First-principles data

According to PBEsol, a (110) surface slab of InP (ca. 8 Å thick, outermost phosphorus exchanged for antimony) has a calculated E_g (direct) of 0.658 eV.
At the LDA level, Zn substituting for In (site 3 of 3) in In3GaO6 (R3) (1 in 12) (remark: doubtful: it includes the strain energy of another functional's geometry) shows a substitutional energy of 2.35 eV.
According to PBEsol, As substituting for S (site 1 of 3) in Mo2S3Se (P3m1) (1 in 12) (remark: doubtful: it includes the strain energy of another functional's geometry) has a substitutional energy of 1.94 eV.
At the rev-vdW-DF2 level, an ultrathin sheet of tetragonal PbFBr (P4/nmm) (2-layer) shows an ionization energy of 7.24 eV.
At the PBEsol level, monoclinic In3AlN4 (Pm) shows a calculated width of the largest electronic gap close to E_F of 0.356 eV and a calculated energy separation between the highest filled and lowest empty states of 0.356 eV.
At the PBEsol level, the (100) surface of Au2Cu5 (C2/m) (13.1 Å film) shows a vacuum work function of 4.86 eV.
According to PBEsol, delta-AuSn(10-10) (7.5 Å thick film) has a vacuum work function of 4.27 eV.
At the SevenNet-0 (machine-learned potential) level, a neutral Bi self-interstitial (Bi_i) in cubic GdPtBi (F-43m) (24 atoms per supercell, pure elements as reference) shows an energy of formation of 2.33 eV.
According to LDA, orthorhombic TiRuGe2O8 (Imm2) has a maximum local spin moment of 0.795 μB.
According to LDA, trigonal MgZnO2(11-20) (P3m1) (6.5 Å thick film) has a conduction band minimum below the vacuum level of 3.94 eV.
At the r2SCAN level, a neutral Ag-on-P antisite in AgCuPO4 (P21/c) (28-atom cell, from the pure elements) shows an energy of formation of 9.74 eV.
At the r2SCAN level, a neutral missing S atom (v_S) (next to 5 Bi and 1 Sb) in a sheet of Bi3SbS3Te3 (20-site supercell) (remark: doubtful) shows a conduction band minimum below the vacuum level of 4.48 eV.
According to PBEsol, CaF2-type CoSi2(110) (3.8 Å thick film) has a specific surface energy of 1.89 J/m2.
At the HSE06@PBE level, an ultrathin sheet of monoclinic WMoO4 (Cm) (2-layer) shows an ionization energy of 6.73 eV.
According to PBE, trigonal ScYAl2N4 (P3m1) has a cell parameter a of 3.411 angstrom, a c-axis length of 10.67 angstrom, a mass density of 3.765 g/cm3, an average distance from each atom to its closest neighbor of 1.974 angstrom and a mean nearest-neighbour (NN) distance of scandium for a coordination number of 4 of 2.075 angstrom.
According to LDA, Mg on the Al site (Mg_Al) in cubic AlGa3N4 (P-43m) (1 in every 4 substituted) has a substitutional energy of 3.20 eV.
At the r²SCAN+D3(BJ) level, S on the N site (S_N) (site 4 of 4) in α-Si3N4 (1 in every 16 substituted) (remark: doubtful: it includes the strain energy of another functional's geometry) shows a substitutional energy of 5.24 eV.
At the r²SCAN+rVV10 level, a neutral Sb self-interstitial (Sb_i) in trigonal GeBi3SbSe7 (P3m1) (36-site supercell) shows a max. displacement of host atoms of 0.787 angstrom.
According to PBE+D3, Ge on the Sn site (Ge_Sn) in cubic SnSi (F-43m) (1 in every 16 substituted) has a calculated width of the largest electronic gap close to E_F of 0.442 eV and a calculated energy separation between the highest filled and lowest empty states of 0.442 eV.
At the r2SCAN level, As substituting for C (site 2 of 5) in Ta2Si3C5 (Cm) (1 in 15) (remark: doubtful: it includes the strain energy of another functional's geometry) shows a substitutional energy of 0.34 eV.
According to PBEsol, orthorhombic Li2GeO3(100) (Cmc21) (4.8 Å thick film) has an average distance from each atom to its closest neighbor of 1.791 angstrom, a height difference between the highest and lowest nuclei in the film of 3.099 angstrom and a shortest nearest-neighbor distance of 1.721 angstrom.
At the LDA level, an ultrathin sheet of monoclinic WSSe (Cm) (1L) (remark: doubtful) shows a conduction band minimum below the vacuum level of 4.26 eV.
According to PBEsol, the (001) surface of rock-salt LiBr (Fm-3m) (16.5 Å film) has an ionization energy of 6.56 eV.
At the PBEsol level, hexagonal HfN(10-10) (P63/mmc) (5.5 Å thick film) (remark: doubtful) shows an electronic density of states near the Fermi level (within about 0.2 eV) of 0.332 states/eV per atom.